Calculations on PbF3 (space group No. 225) with DFT (PBEsol) yield a νH of 0.366.
Calculations on SrCa3Pt (space group Pm-3m) with rev-vdW-DF2 yield a νH of 0.257.